DFT results

crystal	case	theory	remark	result
dimerized silicon (100)-(2×1) with one Si–H bond per dimer atom	reaction Si-H* + Cu(hfac)(vtms) → Si-Cu(vtms)* + Hhfac (ligand exchange on a hydrogen-ended surface; vtms = vinyltrimethylsilane), 1.18 nm² cell	RPBE//r2SCAN+rVV10	not checked against measurements; crowded by its periodic images	transition-state energy above the adsorbed reactants 1.43 eV; barrier height measured from the separated reactants 1.92 eV; reverse activation barrier Ea,r with respect to the adsorbed products 0.23 eV
clean (111) surface of germanium in its 2×2 adatom reconstruction	reaction Ge2H6(g) → Ge2H5* + H* (dissociative adsorption; Ge2H5 goes to the Ge adatom and H to the Ge rest atom) at an adatom and the nearest rest atom (bare Ge and bare Ge), 1.66 nm² cell	r2SCAN+rVV10	this method missed its lab check on barriers; a lower path may exist	transition-state energy relative to the adsorbed state 0.94 eV; ETS − E(separated reactants) 0.58 eV; reverse barrier 1.76 eV; overall energy barrier (largest rise from any state to a later one) 0.94 eV
α-cristobalite SiO2(101) with a single-silanol density of 4.9 nm⁻²	reaction O-Al(OH)(OiPr)* + H2O → O-Al(OH)2* + iPrOH (co-reactant's ligand exchange; following O-H* + AlMe2(OiPr) → O-AlMe(OiPr)* + CH4 and then O-AlMe(OiPr)* + H2O → O-Al(OH)(OiPr)* + CH4; the grafted Al is bonded to one O and one OH of the surface), 1.63 nm² cell	HSE06-D3(BJ)//r2SCAN+rVV10	r2SCAN+rVV10 missed its lab check on barriers	transition-state energy above the adsorbed reactants 0.35 eV; barrier height measured from the separated reactants -0.62 eV; reverse activation barrier Ea,r with respect to the adsorbed products 0.14 eV; overall kinetic barrier (largest E_later − E_earlier over all pairs of states, counting desorption) 1.15 eV
otherwise uncovered Si0.5Ge0.5(001)-2×1, commensurate with the silicon lattice at −2.0% strain	reaction Ge2H5* → GeH2* + GeH3* (decomposition of an adsorbed fragment; the group's GeH3 moves to a surface Si atom that is three or more bonds from its site, and its Ge atom bonds to a surface Ge atom that is two bonds from its site) at the two atoms of one dimer (Si-Ge2H5 and Si-H), 2.36 nm² cell	r2SCAN+rVV10	this method missed its lab check on barriers; a bare dimer is flat rather than buckled in some state; a state with two lone dangling bonds may have a lower, spin-polarized form; one random arrangement of the alloy; other bonds change too; the forward barrier counts from a state in which a bond has already changed; the surface rearranged as it relaxed	reaction barrier referenced to the starting point of the path 1.54 eV; reverse reaction barrier measured from an intermediate 0.50 eV
β-Si3N4(0001) with 6.0 F and 6.0 NH per nm²	etch step (*N)SiF3 + HF(g) → *NH + SiF4(g) (HF breaking the last Si-N back bond; once the site has reacted with 2 HF), 1.50 nm² cell	r2SCAN+rVV10	this method missed its lab check on barriers	intrinsic activation barrier (referenced to the adsorbed reactants) 1.12 eV; energy of the transition state with respect to the infinitely separated reactants 0.75 eV; reverse activation barrier with respect to the adsorbed final state 1.80 eV
hydroxylated (0001) surface of α-Al2O3 with a bridging OH density of 15.3 nm⁻²	reaction O-H* + (O)2MoCl3* → (O)3MoCl2* + HCl (later ligand exchange; following O-H* + MoCl5 → O-MoCl4* + HCl and then O-H* + O-MoCl4* → (O)2MoCl3* + HCl; the grafted Mo is bonded to two O and one OH of the surface), 1.37 nm² cell	RPBE//r2SCAN+rVV10	r2SCAN+rVV10 missed its lab check on barriers; a higher saddle may lie on the way	Ea 0.60 eV; Eb,rev referenced to the adsorbed products 0.17 eV; overall kinetic barrier for reaction and desorption (largest cumulative climb between any state and a later one) 0.60 eV